Formula	Symmetry	Theory	Remark	Result
LiAgB2O4	I-4	HSE06	without LO-TO splitting	highest-frequency Γ mode without LO–TO splitting 970 1/cm
HfPtSe2Te2	Pm	rVV10	-	heat of formation -0.61 eV atom⁻¹